{"formula": "FeSi-type ruthenium monosilicide", "case": "-3% equibiaxial strain in (111), other strain components zero", "xc": "DFT (r2SCAN)", "remark": "without LO-TO splitting", "highest phonon wavenumber at q = 0 (without LO–TO splitting) [cm⁻¹]": 487}